When OsAl (space group Pm-3m) (0.2 at.% excess Os) is calculated with r2SCAN + dilute-defect thermodynamics (remark: this method missed its lab check on diffusion in compounds; a lower path may exist; uses lower magnetic states in which it wasn't relaxed), the total effective activation energy Q for diffusion by the Os antisite/vacancy defect pair at 300 °C, sum of formation and migration terms is 4.11 eV, the effective diffusion activation energy at 300 °C, divacancy mechanism, including formation and migration terms is 6.12 eV and the effective activation energy for diffusion via the Al interstitial at 300 °C (formation + migration) is 6.72 eV.
When the reaction H2* + Cl* → HCl* + H* on Ru(0001) precovered with 6.9 Cl per nm² (periodic surface cell of 1.02 square nanometres) is calculated with harmonic transition-state theory on r2SCAN+rVV10//rev-vdW-DF2 (remark: the same calculation in rev-vdW-DF2 missed its lab check on clean surfaces' barriers), the base-10 logarithm of the per-site forward rate constant in s⁻¹ at 200 °C and unit coverages is -1.3, the base-10 logarithm of the per-site forward rate constant in s⁻¹ at 300 °C and unit coverages is 0.5 and the base-10 logarithm of the per-site forward rate constant in s⁻¹ at 400 °C and unit coverages is 1.7.
We ran transition-state theory on ωB97M(2)//PBE0-D3(BJ) on the gas-phase reaction GeEt4 + H2S → GeEt3(SH) + C2H6 (remark: not checked against measurements; the barrier from the reactants' complex may be much higher) and found that its decadic logarithm of the rate per molecule (s⁻¹) at T = 200 °C with 100 Pa of the co-reactant is -19.4, its decadic logarithm of the rate per molecule (s⁻¹) at T = 300 °C with 100 Pa of the co-reactant is -15.5 and its decadic logarithm of the rate per molecule (s⁻¹) at T = 400 °C with 100 Pa of the co-reactant is -12.7.
When W(NtBu)2(NMe2)2 adsorbed on bare monoclinic HfO2(-111) (coverage 0.57 per nm², intact) is calculated with r2SCAN+rVV10 (remark: not checked against measurements), the adsorption energy (negative if bound) is -3.07 eV.
When the gas-phase dissociation MnF4 → MnF3 + F is calculated with r2SCAN-D4//ωB97X-D3(BJ) (remark: not checked against measurements), the D_0 is 3.08 eV.
When the gas-phase dissociation AlMe(NMe2)2 → AlMe(NMe2) + NMe2 is calculated with B2GP-PLYP-D3(BJ)//ωB97X-D3(BJ) (remark: not checked against measurements), the D_0 is 3.92 eV.
When Pt_Ti in C49-TiSi2(021) (Si termination, site depth 4.5 Å) (axes a < c < b, Pt relaxes off the site) is calculated with r2SCAN+rVV10 on rescaled rev-vdW-DF2 geometries (remark: the same calculation in rev-vdW-DF2 missed its lab check on pure metals; the real surface would probably be partly covered by its own adatoms), the reaction energy ΔE for host + Pt(s) → Pt-substituted host + Ti(s) is 2.58 eV.
When the reaction Hf(OtBu)4 → C16H35HfO4* + H* (by C-H scission; Hf(OtBu)4 = tetrakis(tert-butoxo)hafnium) on bare platinum(111) (1.67 nm² surface unit cell, gas-phase pressure of 10 Pa) is calculated with transition-state theory on rev-vdW-DF2//r2SCAN+rVV10 (remark: this method missed its lab check on sticking probabilities; its electronic state is in doubt), the E_a(from adsorbed state, 250 °C) in the Arrhenius rate law is 0.62 eV, the log10 of the surface reaction rate constant relative to the adsorbed state, k in s⁻¹, T = 250 °C is 6.9, the log10 of the reverse rate constant in s⁻¹ at 250 °C is 6.0 and the log10 of the reactive sticking coefficient at 250 °C is 0.0.
When La-doped layered hexagonal Al0.67Sc0.33N (12.5% of cation sites, layers held flat) (unstressed, disorder represented by a single Al26Sc16La6N48 quasirandom cell) is calculated with HSE06 on r2SCAN+rVV10 geometries (remark: this method missed its lab check), the calculated electronic band gap (counting any defect levels) is 2.31 eV.
When the reaction Si2H6(g) → Si2H5* + H* (dissociative adsorption) at two bonded surface atoms (bare Ge and bare Ge) on otherwise H-saturated Si(110) (1.25 nm² simulation cell) is calculated with transition-state theory on HSE06-D3(BJ)//r2SCAN+rVV10 (remark: r2SCAN+rVV10 missed its lab check on barriers), the base-10 logarithm of the per-site rate (s⁻¹, per free site) of barrier crossing from the gas at 1 Torr and 400 °C is 0.7, the base-10 logarithm of the per-site rate (s⁻¹, per free site) of barrier crossing from the gas at 1 Torr and 600 °C is 1.0, the base-10 logarithm of the per-site rate (s⁻¹, per free site) of barrier crossing from the gas at 1 Torr and 800 °C is 1.3, the base-10 logarithm of the per-site rate (s⁻¹, per free site) of barrier crossing from the gas at 1 Torr and 1000 °C is 1.4, the log10(k/s⁻¹) from the adsorbed state at 400 °C is 7.2 and the log10(k/s⁻¹) from the adsorbed state at 600 °C is 8.2.
When the etch step (*O)3Si(CF3) + H2O(g) → (*O)3Si(OH) + CHF3(g) (H2O replacing CF3) on hydroxylated α-cristobalite SiO2(101) (4.9 OH/nm², single silanols) (lateral cell size: 1.63 nm²) is calculated with transition-state theory on HSE06-D3(BJ)//r2SCAN+rVV10 (remark: r2SCAN+rVV10 missed its lab check on barriers; a higher saddle may lie on the way), the log10 reaction rate (s⁻¹ per free site, from gas, 1 Torr, 25 °C) is -17.7, the log10 reaction rate (s⁻¹ per free site, from gas, 1 Torr, 250 °C) is -9.4, the log10 reaction rate (s⁻¹ per free site, from gas, 1 Torr, 600 °C) is -4.8, the log10(k/s⁻¹) for barrier crossing from the adsorbed state at 25 °C is -15.6, the log10(k/s⁻¹) for barrier crossing from the adsorbed state at 250 °C is -4.0 and the log10(k/s⁻¹) for barrier crossing from the adsorbed state at 600 °C is 2.2.
We ran ωB97M-V//ωB97X-D3(BJ) on PtCl2(CO)2 + CH3OH → PtH(CH3O)Cl2(CO)2 (gas phase, oxidative addition) and found that its Eckart tunnelling correction κ for the highest-energy TS at 100 °C is 4.1, its Eckart tunnelling correction κ for the highest-energy TS at 200 °C is 2.2, its Eckart tunnelling correction κ for the highest-energy TS at 300 °C is 1.7 and its Eckart tunnelling correction κ for the highest-energy TS at 400 °C is 1.5.